DFT results

[r2SCAN] cubic SnCuRhMn (space group #216): Sn 5s orbital occupancy per atom = 1.4, tin 5s band centre (filled states only, Fermi level at zero) = -8.70 eV, Sn 5p orbital occupancy per atom = 3.2, tin 5p band centre (filled states only, Fermi level at zero) = -4.11 eV
[r2SCAN] monoclinic Ga11InAg (space group #12): Ag 4d orbital occupancy per atom = 9.7, silver 4d band centre (filled states only, Fermi level at zero) = -5.90 eV, In 5s orbital occupancy per atom = 1.4, indium 5s band centre (filled states only, Fermi level at zero) = -3.84 eV, In 5p orbital occupancy per atom = 1.2, indium 5p band centre (filled states only, Fermi level at zero) = -3.67 eV
[r2SCAN] Bi2TiO5 (space group Cmcm): O 2p orbital occupancy per atom = 5.0, occupied O 2p band centre relative to the VBM = -2.79 eV
[r2SCAN+rVV10] monoclinic MnRb2P2S6 (space group #14): Rb 4p orbital occupancy per atom = 6.0, occupied Rb 4p band centre relative to the VBM = -10.56 eV, Mn 3d orbital occupancy per atom = 5.3, occupied Mn 3d band centre relative to the VBM = -2.56 eV, P 3p orbital occupancy per atom = 2.9, S 3p orbital occupancy per atom = 4.7
[r2SCAN] tetragonal Sn3RhBa (space group #107): Ba 5p orbital occupancy per atom = 6.0, barium 5p band centre (filled states only, Fermi level at zero) = -13.53 eV, Rh 4d orbital occupancy per atom = 8.6, rhodium 4d band centre (filled states only, Fermi level at zero) = -2.27 eV, Sn 5s orbital occupancy per atom = 1.5, tin 5s band centre (filled states only, Fermi level at zero) = -7.10 eV
[r2SCAN] TiMo2 (space group Fmmm): Ti 3d orbital occupancy per atom = 2.9, titanium 3d band centre (filled states only, Fermi level at zero) = -1.33 eV, Mo 4d orbital occupancy per atom = 5.2, molybdenum 4d band centre (filled states only, Fermi level at zero) = -2.37 eV
[r2SCAN+rVV10] triclinic C15H11N5O (space group #2): N 2p orbital occupancy per atom = 3.1, occupied N 2p band centre relative to the VBM = -4.18 eV
[r2SCAN] trigonal CdLiSbF6 (space group #149): Cd 4d orbital occupancy per atom = 9.9, occupied Cd 4d band centre relative to the VBM = -6.79 eV, Sb 5s orbital occupancy per atom = 1.8, occupied Sb 5s band centre relative to the VBM = -5.66 eV, Sb 5p orbital occupancy per atom = 1.0, occupied Sb 5p band centre relative to the VBM = -5.28 eV
[r2SCAN] monoclinic Ga2InCa8 (space group #12): In 5s orbital occupancy per atom = 1.6, indium 5s band centre (filled states only, Fermi level at zero) = -5.37 eV, In 5p orbital occupancy per atom = 3.9, indium 5p band centre (filled states only, Fermi level at zero) = -1.25 eV, Ga 4s orbital occupancy per atom = 1.6, gallium 4s band centre (filled states only, Fermi level at zero) = -5.89 eV
[r2SCAN] orthorhombic SnPd2Ba2 (space group #43): Ba 5p orbital occupancy per atom = 6.0, barium 5p band centre (filled states only, Fermi level at zero) = -14.23 eV, Pd 4d orbital occupancy per atom = 9.6, palladium 4d band centre (filled states only, Fermi level at zero) = -2.95 eV, Sn 5s orbital occupancy per atom = 1.6, tin 5s band centre (filled states only, Fermi level at zero) = -7.57 eV
[r2SCAN+rVV10] triclinic C10H17N3O5 (space group #2): C 2p orbital occupancy per atom = 2.7, occupied C 2p band centre relative to the VBM = -4.93 eV, H 1s orbital occupancy per atom = 0.6, occupied H 1s band centre relative to the VBM = -5.90 eV, O 2p orbital occupancy per atom = 4.8, occupied O 2p band centre relative to the VBM = -2.64 eV
[r2SCAN] triclinic NiLaC (space group #2): La 5d orbital occupancy per atom = 2.1, lanthanum 5d band centre (filled states only, Fermi level at zero) = -2.55 eV, La 4f orbital occupancy per atom = 0.2, lanthanum 4f band centre (filled states only, Fermi level at zero) = -1.94 eV, Ni 3d orbital occupancy per atom = 8.8, nickel 3d band centre (filled states only, Fermi level at zero) = -2.17 eV
[r2SCAN+rVV10] monoclinic LiH2PO2 (space group #12): H 1s orbital occupancy per atom = 1.1, occupied H 1s band centre relative to the VBM = -3.66 eV, P 3p orbital occupancy per atom = 1.9, occupied P 3p band centre relative to the VBM = -4.63 eV, O 2p orbital occupancy per atom = 5.1, occupied O 2p band centre relative to the VBM = -2.06 eV
[r2SCAN+rVV10] Pb8O5(PO4)2 (space group C2/m): O 2p orbital occupancy per atom = 5.0, occupied O 2p band centre relative to the VBM = -2.92 eV
[r2SCAN] hexagonal Sn3Y10Te3 (space group #189): Te 5s orbital occupancy per atom = 1.6, tellurium 5s band centre (filled states only, Fermi level at zero) = -12.80 eV, Te 5p orbital occupancy per atom = 4.3, tellurium 5p band centre (filled states only, Fermi level at zero) = -4.64 eV
[r2SCAN] hexagonal Sn3Rh2Zr3 (space group #189): Zr 4d orbital occupancy per atom = 3.0, zirconium 4d band centre (filled states only, Fermi level at zero) = -2.69 eV, Rh 4d orbital occupancy per atom = 8.3, rhodium 4d band centre (filled states only, Fermi level at zero) = -3.01 eV, Sn 5s orbital occupancy per atom = 1.4, tin 5s band centre (filled states only, Fermi level at zero) = -8.02 eV
[r2SCAN] PtAgAu (space group C2/m): Pt 5d orbital occupancy per atom = 9.2, platinum 5d band centre (filled states only, Fermi level at zero) = -2.53 eV, Ag 4d orbital occupancy per atom = 9.8, silver 4d band centre (filled states only, Fermi level at zero) = -4.44 eV, Au 5d orbital occupancy per atom = 9.7, gold 5d band centre (filled states only, Fermi level at zero) = -4.27 eV
[r2SCAN+U] monoclinic Fe4P3O15H3 (space group #15): O 2p orbital occupancy per atom = 5.1, occupied O 2p band centre relative to the VBM = -3.07 eV
[r2SCAN+rVV10] Ba4Se3Cl (space group I4/mmm): Ba 5p orbital occupancy per atom = 6.0, barium 5p band centre (filled states only, Fermi level at zero) = -14.79 eV, Se 4p orbital occupancy per atom = 5.4, selenium 4p band centre (filled states only, Fermi level at zero) = -3.73 eV, Cl 3p orbital occupancy per atom = 5.8, chlorine 3p band centre (filled states only, Fermi level at zero) = -6.73 eV
[r2SCAN] tetragonal Al4AuSr2Si3 (space group #115): Au 5d orbital occupancy per atom = 9.6, gold 5d band centre (filled states only, Fermi level at zero) = -5.62 eV, Al 3p orbital occupancy per atom = 2.2, aluminum 3p band centre (filled states only, Fermi level at zero) = -4.24 eV, Si 3p orbital occupancy per atom = 3.2, silicon 3p band centre (filled states only, Fermi level at zero) = -3.73 eV
[r2SCAN] tetragonal GaZnAgCu (space group #99): Ga 4s orbital occupancy per atom = 1.2, gallium 4s band centre (filled states only, Fermi level at zero) = -6.88 eV, Ga 4p orbital occupancy per atom = 2.6, gallium 4p band centre (filled states only, Fermi level at zero) = -4.28 eV
[r2SCAN] LaY2Si6 (space group P6/mmm): La 5d orbital occupancy per atom = 2.4, lanthanum 5d band centre (filled states only, Fermi level at zero) = -3.01 eV, La 4f orbital occupancy per atom = 0.2, lanthanum 4f band centre (filled states only, Fermi level at zero) = -1.34 eV, Y 4d orbital occupancy per atom = 2.2, yttrium 4d band centre (filled states only, Fermi level at zero) = -2.77 eV
[r2SCAN] triclinic Sn2CoDy (space group #2): Dy 5d orbital occupancy per atom = 2.2, dysprosium 5d band centre (filled states only, Fermi level at zero) = -2.45 eV, Co 3d orbital occupancy per atom = 8.0, cobalt 3d band centre (filled states only, Fermi level at zero) = -1.74 eV, Sn 5s orbital occupancy per atom = 1.4, tin 5s band centre (filled states only, Fermi level at zero) = -7.71 eV
[r2SCAN] rhombohedral Al2Sc4Y (space group #166): Y 4d orbital occupancy per atom = 2.3, yttrium 4d band centre (filled states only, Fermi level at zero) = -1.72 eV, Sc 3d orbital occupancy per atom = 1.8, scandium 3d band centre (filled states only, Fermi level at zero) = -1.04 eV, Al 3p orbital occupancy per atom = 2.6, aluminum 3p band centre (filled states only, Fermi level at zero) = -1.89 eV